compound  case  method  remark  result
Co (0001), bare  reaction CoCp(CO)2 → Co(C5H5)(CO)* + CO* (CoCp(CO)2 = dicarbonyl(cyclopentadienyl)cobalt) at a full inhibitor layer of acetylacetone (enol) (bound by Hacac → C5H7O2* + ½ H2; 2.7 per nm²), less one molecule per cell,, 1.47 nm² cell, gas at 10 Pa  transition-state theory on optB88-vdW//r2SCAN+rVV10  not checked against measurements; a structure isn't fully relaxed; from a constrained structure, not a true saddle; the product can fall back, so it assumes a further step that takes 1 s; with estimated vibrations  log10(net TOF / s⁻¹) at 150 °C, without competing reactions -2.6; log10(net TOF / s⁻¹) at 250 °C, without competing reactions -2.1; log10(net TOF / s⁻¹) at 350 °C, without competing reactions -1.7
a-SiO2 with a surface OH coverage of 4.1 per nm²  reaction O-H* + LaCp3 → O-La(C5H5)2* + CpH (LaCp3 = tris(cyclopentadienyl)lanthanum) at a full inhibitor layer of (dimethylamino)trimethylsilane (bound by SiMe3(NMe2) + H* → SiC3H9* + C2H7N; 2.8 per nm²), 1.45 nm² cell, gas at 10 Pa  transition-state theory on ωB97M-V//r2SCAN+rVV10  not checked against measurements; a spectator ligand has slipped on or left its metal; one patch of a glass that a learned potential made; the slab has a lower form; with estimated vibrations  log10 of the forward rate constant from the adsorbed state (s⁻¹) at 250 °C -17.2
Mo (110), bare  triisobutylaluminium adsorbed, 1.54 nm² cell  r2SCAN+rVV10  -  d_min(Al_molecule–Mo_surface) 2.70 Å
Ir (111), bare  bis(ethylcyclopentadienyl)ruthenium adsorbed on a full inhibitor layer of (dimethylamino)trimethylsilane (bound by SiMe3(NMe2) → SiC5H14N* + ½ H2; 1.9 per nm²), less one molecule per cell,, 1.59 nm² cell  rev-vdW-DF2//r2SCAN+rVV10  not checked against measurements  adsorption energy of the intact molecule, negative when bound -1.12 eV